Calculated properties

With DFT-HSE06, we obtain for the Ge–vacancy complex (Ge_Si–V_C) in 4H-silicon carbide (ground-state configuration in each charge state) (remark: not checked against measurements) an algebraically smallest eigenvalue of Pij, the elastic dipole tensor, in the 0 charge state (positive if the crystal expands) of -9.6 eV, a middle principal value of the elastic dipole tensor Pij at q = 0 (positive = expands the crystal) of -5.7 eV and a largest eigenvalue of the defect force-dipole tensor at charge 0 (positive when the defect expands the lattice) of 16.8 eV.
With DD-r²SCAN, we obtain for the Al–vacancy complex (Al_Si–V_N) in disilicon dinitride oxide (Cmc2_1, No. 36) (ground-state configuration in each charge state) (remark: the supercell may bias an open shell's anisotropy; not checked against measurements) a lowest of the three principal elastic dipole components, charge -1, Fermi level pinned to the VBM (positive = lattice dilation) of -5.2 eV, an elastic dipole P_mid (intermediate eigenvalue, positive for outward expansion of the crystal), charge -1, EF = VBM of 7.5 eV and a highest elastic dipole principal value for the defect with charge -1, Fermi level at the top of the valence band (expansion positive) of 14.9 eV.
With DD-r²SCAN, we obtain for the Si–Ta complex (Si_Hf–Ta_Hf) in monoclinic hafnia (ground-state configuration in each charge state) (remark: not checked against measurements) a lowest of the three principal elastic dipole components, charge -1, Fermi level pinned to the VBM (positive = lattice dilation) of -5.8 eV, an elastic dipole P_mid (intermediate eigenvalue, positive for outward expansion of the crystal), charge -1, EF = VBM of 7.7 eV and a highest elastic dipole principal value for the defect with charge -1, Fermi level at the top of the valence band (expansion positive) of 11.0 eV.
Calculations on an Al-vacancy complex (Al_Si–V_Si) in diamond cubic silicon (Fd-3m, No. 227) (ground-state configuration in each charge state) with DFT-r2SCAN (remark: the spin is unsure) yield a lowest of the three principal elastic dipole components, charge -1, Fermi level pinned to the VBM (positive = lattice dilation) of -23.9 eV, an elastic dipole P_mid (intermediate eigenvalue, positive for outward expansion of the crystal), charge -1, EF = VBM of -6.8 eV and a highest elastic dipole principal value for the defect with charge -1, Fermi level at the top of the valence band (expansion positive) of -6.8 eV.
Calculations on In on Ga's site next to interstitial Ga in β-Ga2O3 (C2/m) (in its lowest form at each charge) with DFT-HSE06 (remark: not checked against measurements) yield a lowest of the three principal elastic dipole components, charge +1, Fermi level pinned to the VBM (positive = lattice dilation) of 29.2 eV, an elastic dipole P_mid (intermediate eigenvalue, positive for outward expansion of the crystal), charge +1, EF = VBM of 32.3 eV and a highest elastic dipole principal value for the defect with charge +1, Fermi level at the top of the valence band (expansion positive) of 38.4 eV.
Calculations on the Zr–vacancy complex (Zr_Sc–V_Sc) in cubic scandia (Ia-3, No. 206) (minimum-energy geometry along the jump path) with DFT-PBEsol (remark: a rival form or path lies close; not checked against measurements) yield a lowest of the three principal elastic dipole components, charge -2, Fermi level pinned to the VBM (positive = lattice dilation) of 6.6 eV, an elastic dipole P_mid (intermediate eigenvalue, positive for outward expansion of the crystal), charge -2, EF = VBM of 7.8 eV and a highest elastic dipole principal value for the defect with charge -2, Fermi level at the top of the valence band (expansion positive) of 14.6 eV.
Calculations on Cl on O's site next to Ta on Zr's site in monoclinic ZrO2 (P21/c) (in its lowest form at each charge) with DD-r²SCAN (remark: the supercell may bias an open shell's anisotropy; not checked against measurements) yield an algebraically smallest eigenvalue of Pij, the elastic dipole tensor, in the 0 charge state (positive if the crystal expands) of -2.9 eV, a middle principal value of the elastic dipole tensor Pij at q = 0 (positive = expands the crystal) of 3.0 eV and a largest eigenvalue of the defect force-dipole tensor at charge 0 (positive when the defect expands the lattice) of 17.8 eV.
Calculations on B on Al's site next to Y on Al's site in wurtzite AlN (P63mc) (in its lowest form at each charge) with DFT-r2SCAN (remark: not checked against measurements) yield an algebraically smallest eigenvalue of Pij, the elastic dipole tensor, in the 0 charge state (positive if the crystal expands) of -0.5 eV, a middle principal value of the elastic dipole tensor Pij at q = 0 (positive = expands the crystal) of 5.0 eV and a largest eigenvalue of the defect force-dipole tensor at charge 0 (positive when the defect expands the lattice) of 20.3 eV.
Calculations on C on O's site next to Y on Hf's site in HfZrO4 (Pc) (an ordered alloy, in its lowest form at each charge) with DD-r²SCAN (remark: not checked against measurements) yield a lowest of the three principal elastic dipole components, charge -1, Fermi level pinned to the VBM (positive = lattice dilation) of 8.1 eV, an elastic dipole P_mid (intermediate eigenvalue, positive for outward expansion of the crystal), charge -1, EF = VBM of 12.4 eV and a highest elastic dipole principal value for the defect with charge -1, Fermi level at the top of the valence band (expansion positive) of 25.2 eV.
Calculations on the Mg–H complex (Mg_C–H_i) in carbon (Fd-3m, No. 227) (ground-state configuration in each charge state) with DFT-r2SCAN yield a lowest of the three principal elastic dipole components, charge -1, Fermi level pinned to the VBM (positive = lattice dilation) of 25.0 eV, an elastic dipole P_mid (intermediate eigenvalue, positive for outward expansion of the crystal), charge -1, EF = VBM of 42.3 eV and a highest elastic dipole principal value for the defect with charge -1, Fermi level at the top of the valence band (expansion positive) of 44.8 eV.
Calculations on the B–Fe complex (B_Ga–Fe_Ga) in wurtzite gallium(III) nitride (P6_3mc, No. 186) (ground-state configuration in each charge state) with DFT-r2SCAN (remark: not checked against measurements) yield a lowest of the three principal elastic dipole components, charge -1, Fermi level pinned to the VBM (positive = lattice dilation) of -15.5 eV, an elastic dipole P_mid (intermediate eigenvalue, positive for outward expansion of the crystal), charge -1, EF = VBM of -11.3 eV and a highest elastic dipole principal value for the defect with charge -1, Fermi level at the top of the valence band (expansion positive) of -10.5 eV.
Calculations on the Ge–N complex (Ge_La–N_O) in hexagonal lanthana (P-3m1, No. 164) (ground-state configuration in each charge state) with DFT-HSE06 (remark: not checked against measurements) yield an algebraically smallest eigenvalue of Pij, the elastic dipole tensor, in the 0 charge state (positive if the crystal expands) of -5.8 eV, a middle principal value of the elastic dipole tensor Pij at q = 0 (positive = expands the crystal) of -5.7 eV and a largest eigenvalue of the defect force-dipole tensor at charge 0 (positive when the defect expands the lattice) of 3.5 eV.
With DD-r²SCAN, we obtain for the Al–Y complex (Al_Ti–Y_Ti) in anatase titania (ground-state configuration in each charge state) (remark: not checked against measurements) a lowest of the three principal elastic dipole components, charge -2, Fermi level pinned to the VBM (positive = lattice dilation) of 13.2 eV, an elastic dipole P_mid (intermediate eigenvalue, positive for outward expansion of the crystal), charge -2, EF = VBM of 19.3 eV and a highest elastic dipole principal value for the defect with charge -2, Fermi level at the top of the valence band (expansion positive) of 20.1 eV.
With DFT-r2SCAN, we obtain for the vacancy–H complex (V_Ga–H_i) in cubic gallium(III) arsenide (ground-state configuration in each charge state) (remark: the spin is unsure) an algebraically smallest eigenvalue of Pij, the elastic dipole tensor, in the 0 charge state (positive if the crystal expands) of -4.4 eV, a middle principal value of the elastic dipole tensor Pij at q = 0 (positive = expands the crystal) of -4.4 eV and a largest eigenvalue of the defect force-dipole tensor at charge 0 (positive when the defect expands the lattice) of 0.4 eV.
Calculations on an interstitial Au atom (Au_i) in cassiterite (stannic oxide) (minimum-energy geometry along the jump path) with DFT-PBEsol (remark: not checked against measurements) yield a lowest of the three principal elastic dipole components, charge +3, Fermi level pinned to the VBM (positive = lattice dilation) of 11.5 eV, an elastic dipole P_mid (intermediate eigenvalue, positive for outward expansion of the crystal), charge +3, EF = VBM of 18.7 eV and a highest elastic dipole principal value for the defect with charge +3, Fermi level at the top of the valence band (expansion positive) of 27.0 eV.
With DFT-r2SCAN, we obtain for the C–C complex (C_P–C_P) in cubic indium(III) phosphide (F-43m, No. 216) (ground-state configuration in each charge state) a lowest of the three principal elastic dipole components, charge +2, Fermi level pinned to the VBM (positive = lattice dilation) of -4.5 eV, an elastic dipole P_mid (intermediate eigenvalue, positive for outward expansion of the crystal), charge +2, EF = VBM of -1.6 eV and a highest elastic dipole principal value for the defect with charge +2, Fermi level at the top of the valence band (expansion positive) of -0.3 eV.
With DD-r²SCAN, we obtain for Cl on O's site next to a vacancy of O in Cu2O (Pn-3m) (in its lowest form at each charge) (remark: the supercell may bias an open shell's anisotropy; not checked against measurements) an algebraically smallest eigenvalue of Pij, the elastic dipole tensor, in the 0 charge state (positive if the crystal expands) of -12.2 eV, a middle principal value of the elastic dipole tensor Pij at q = 0 (positive = expands the crystal) of -11.1 eV and a largest eigenvalue of the defect force-dipole tensor at charge 0 (positive when the defect expands the lattice) of -2.9 eV.
Calculations on Y on Al's site next to Y on Al's site in alpha-Al2O3 (R-3c) (in its lowest form at each charge) with DFT-HSE06 (remark: the supercell may bias an open shell's anisotropy; not checked against measurements) yield a lowest of the three principal elastic dipole components, charge +1, Fermi level pinned to the VBM (positive = lattice dilation) of 31.9 eV, an elastic dipole P_mid (intermediate eigenvalue, positive for outward expansion of the crystal), charge +1, EF = VBM of 42.9 eV and a highest elastic dipole principal value for the defect with charge +1, Fermi level at the top of the valence band (expansion positive) of 48.6 eV.
Calculations on Ni on the Mg site (Ni_Mg) in rock-salt magnesia (ground-state configuration in each charge state) with DFT-HSE06 (remark: the supercell may bias an open shell's anisotropy; not checked against measurements) yield a lowest of the three principal elastic dipole components, charge +1, Fermi level pinned to the VBM (positive = lattice dilation) of -3.4 eV, an elastic dipole P_mid (intermediate eigenvalue, positive for outward expansion of the crystal), charge +1, EF = VBM of -3.4 eV and a highest elastic dipole principal value for the defect with charge +1, Fermi level at the top of the valence band (expansion positive) of 0.6 eV.
Calculations on Pt on Zn's site in wurtzite ZnO (P63mc) (in its lowest form at each charge) with DFT-HSE06 (remark: not checked against measurements) yield a lowest of the three principal elastic dipole components, charge +1, Fermi level pinned to the VBM (positive = lattice dilation) of 3.3 eV, an elastic dipole P_mid (intermediate eigenvalue, positive for outward expansion of the crystal), charge +1, EF = VBM of 6.2 eV and a highest elastic dipole principal value for the defect with charge +1, Fermi level at the top of the valence band (expansion positive) of 15.5 eV.
Calculations on the C–C complex (C_As–C_As) in CuAu-I ordered InGaAs2 (P-4m2, No. 115) (ordered phase of the alloy, minimum-energy defect configuration at each q) with DFT-HSE06 (remark: the pair may not be bound; not checked against measurements) yield a lowest of the three principal elastic dipole components, charge -2, Fermi level pinned to the VBM (positive = lattice dilation) of -26.2 eV, an elastic dipole P_mid (intermediate eigenvalue, positive for outward expansion of the crystal), charge -2, EF = VBM of -24.1 eV and a highest elastic dipole principal value for the defect with charge -2, Fermi level at the top of the valence band (expansion positive) of -19.3 eV.
Calculations on the N–Y complex (N_O–Y_Ge) in quartz-type germania (ground-state configuration in each charge state) with DD-r²SCAN (remark: the pair may not be bound; the supercell may bias an open shell's anisotropy; not checked against measurements) yield a lowest of the three principal elastic dipole components, charge -1, Fermi level pinned to the VBM (positive = lattice dilation) of 1.5 eV, an elastic dipole P_mid (intermediate eigenvalue, positive for outward expansion of the crystal), charge -1, EF = VBM of 6.4 eV and a highest elastic dipole principal value for the defect with charge -1, Fermi level at the top of the valence band (expansion positive) of 10.1 eV.
Calculations on the Al–vacancy complex (Al_Si–V_O) in hafnon (hafnium orthosilicate) (ground-state configuration in each charge state) with DFT-r2SCAN (remark: not checked against measurements) yield a lowest of the three principal elastic dipole components, charge +1, Fermi level pinned to the VBM (positive = lattice dilation) of -2.3 eV, an elastic dipole P_mid (intermediate eigenvalue, positive for outward expansion of the crystal), charge +1, EF = VBM of 2.9 eV and a highest elastic dipole principal value for the defect with charge +1, Fermi level at the top of the valence band (expansion positive) of 13.6 eV.
Calculations on the Mg–N complex (Mg_Si–N_O) in alpha-quartz silicon dioxide (ground-state configuration in each charge state) with DFT-r2SCAN (remark: the supercell may bias an open shell's anisotropy; not checked against measurements) yield a lowest of the three principal elastic dipole components, charge +2, Fermi level pinned to the VBM (positive = lattice dilation) of -3.6 eV, an elastic dipole P_mid (intermediate eigenvalue, positive for outward expansion of the crystal), charge +2, EF = VBM of -0.1 eV and a highest elastic dipole principal value for the defect with charge +2, Fermi level at the top of the valence band (expansion positive) of 7.6 eV.
Calculations on the B–Ti complex (B_Si–Ti_Si) in beta-silicon nitride (ground-state configuration in each charge state) with DFT-r2SCAN (remark: the pair may not be bound; the supercell may bias an open shell's anisotropy; not checked against measurements) yield a lowest of the three principal elastic dipole components, charge -2, Fermi level pinned to the VBM (positive = lattice dilation) of -2.6 eV, an elastic dipole P_mid (intermediate eigenvalue, positive for outward expansion of the crystal), charge -2, EF = VBM of 6.4 eV and a highest elastic dipole principal value for the defect with charge -2, Fermi level at the top of the valence band (expansion positive) of 10.2 eV.
Calculations on the Mg–Sr complex (Mg_Al–Sr_La) in rhombohedral perovskite LAO (ground-state configuration in each charge state) with DFT-HSE06 (remark: rough, as the host's stress is far from linear; not checked against measurements) yield an algebraically smallest eigenvalue of Pij, the elastic dipole tensor, in the 0 charge state (positive if the crystal expands) of 7.4 eV, a middle principal value of the elastic dipole tensor Pij at q = 0 (positive = expands the crystal) of 18.3 eV and a largest eigenvalue of the defect force-dipole tensor at charge 0 (positive when the defect expands the lattice) of 20.5 eV.
With DD-r²SCAN, we obtain for a selenium–zinc divacancy (V_Se–V_Zn) in zinc-blende ZnSe (F-43m, No. 216) (ground-state configuration in each charge state) (remark: not checked against measurements) a lowest of the three principal elastic dipole components, charge -2, Fermi level pinned to the VBM (positive = lattice dilation) of -18.6 eV, an elastic dipole P_mid (intermediate eigenvalue, positive for outward expansion of the crystal), charge -2, EF = VBM of -18.6 eV and a highest elastic dipole principal value for the defect with charge -2, Fermi level at the top of the valence band (expansion positive) of -11.4 eV.
Calculations on the P–Y complex (P_Si–Y_Zr) in zircon-type ZrSiO4 (ground-state configuration in each charge state) with DFT-HSE06 (remark: the pair may not be bound; not checked against measurements) yield a lowest of the three principal elastic dipole components, charge -2, Fermi level pinned to the VBM (positive = lattice dilation) of 16.8 eV, an elastic dipole P_mid (intermediate eigenvalue, positive for outward expansion of the crystal), charge -2, EF = VBM of 18.7 eV and a highest elastic dipole principal value for the defect with charge -2, Fermi level at the top of the valence band (expansion positive) of 27.9 eV.
Calculations on Ni on the B site (Ni_B) in cubic boron arsenide (F-43m, No. 216) (ground-state configuration in each charge state) with DD-r²SCAN (remark: not checked against measurements) yield a lowest of the three principal elastic dipole components, charge -2, Fermi level pinned to the VBM (positive = lattice dilation) of 4.5 eV, an elastic dipole P_mid (intermediate eigenvalue, positive for outward expansion of the crystal), charge -2, EF = VBM of 11.7 eV and a highest elastic dipole principal value for the defect with charge -2, Fermi level at the top of the valence band (expansion positive) of 11.7 eV.